First-principles data

PBEsol run on La5FeAg2 (Pbam), (010) surface, 12.2 Å film finished: mean distance to the nearest neighbour = 2.775 Å, distance between the film's outermost nuclei = 10.60 Å, shortest distance between two atoms = 2.368 Å
PBEsol run on lead sesquioxide (Pb2O3) (R-3), (11-20) surface, 8.6 Å film finished: mean distance to the nearest neighbour = 2.176 Å, distance between the film's outermost nuclei = 7.526 Å, shortest distance between two atoms = 2.114 Å
PBEsol run on Ni7Zn3 (C2/m), (100) surface, 12.4 Å film finished: mean distance to the nearest neighbour = 2.434 Å, distance between the film's outermost nuclei = 11.12 Å, shortest distance between two atoms = 2.375 Å
r²SCAN+rVV10 run on AlGeTe3 (Cmc2_1), ultrathin sheet, 1 layer finished: mean distance to the nearest neighbour = 2.655 Å, height between the outermost atoms = 8.065 Å, lattice constant a = 3.983 Å, lattice constant b = 6.946 Å
r²SCAN+D3(BJ) run on HfSSe (C2/m), ultrathin sheet, 2 layers finished: mean distance to the nearest neighbour = 2.581 Å, height between the outermost atoms = 9.285 Å, mean spacing of the layers = 6.097 Å
PBEsol run on CoNi (P-3m1), (10-11) surface, 4.1 Å film finished: mean distance to the nearest neighbour = 2.313 Å, distance between the film's outermost nuclei = 3.643 Å, shortest distance between two atoms = 2.289 Å
r²SCAN run on vanadium dioxide (VO2) (I4/m), (101) surface, 8.1 Å film finished: mean distance to the nearest neighbour = 1.773 Å, distance between the film's outermost nuclei = 7.733 Å, shortest distance between two atoms = 1.656 Å
r²SCAN run on ScGeTe (P4/nmm), (100) surface, 17.2 Å film finished: mean distance to the nearest neighbour = 2.802 Å, distance between the film's outermost nuclei = 16.25 Å, shortest distance between two atoms = 2.514 Å
PBEsol run on titanium dioxide (TiO2), film, in (001) orientation,, about 7 Å thick, with Ta for the outermost Ti finished: mean distance to the nearest neighbour = 1.900 Å, height between the outermost atoms = 6.051 Å, distance from a replaced site to the nearest atom of the rest of the film = 1.872 Å
r²SCAN run on CoNiAs (F-43m), (110) surface, 3.8 Å film finished: mean distance to the nearest neighbour = 2.311 Å, distance between the film's outermost nuclei = 2.149 Å, shortest distance between two atoms = 2.306 Å
r²SCAN run on gallium(II) sulfide (GaS) (Pnnm), (010) surface, 9.3 Å film finished: mean distance to the nearest neighbour = 2.332 Å, distance between the film's outermost nuclei = 6.719 Å, shortest distance between two atoms = 2.318 Å
r²SCAN run on Ta5W4Al (P4/mmm), (110) surface, 9.2 Å film finished: mean distance to the nearest neighbour = 2.702 Å, distance between the film's outermost nuclei = 7.900 Å, shortest distance between two atoms = 2.632 Å
HSE06 run on Ca3STe2 (P6_3/mmc), (10-10) surface, 11.0 Å film finished: mean distance to the nearest neighbour = 2.931 Å, distance between the film's outermost nuclei = 10.78 Å, shortest distance between two atoms = 2.770 Å
r²SCAN run on SrMg2Ag (Cmcm), (001) surface, 4.2 Å film finished: mean distance to the nearest neighbour = 2.898 Å, distance between the film's outermost nuclei = 2.952 Å, shortest distance between two atoms = 2.790 Å
HSE06 run on calcium stannate (CaSnO3) (R-3), (10-11) surface, 4.5 Å film finished: mean distance to the nearest neighbour = 2.105 Å, distance between the film's outermost nuclei = 3.113 Å, shortest distance between two atoms = 2.039 Å
HSE06 run on ordered Mg0.5Cd0.5S (Pmc2_1), (010) surface, 7.0 Å film finished: mean distance to the nearest neighbour = 2.432 Å, distance between the film's outermost nuclei = 4.986 Å, shortest distance between two atoms = 2.411 Å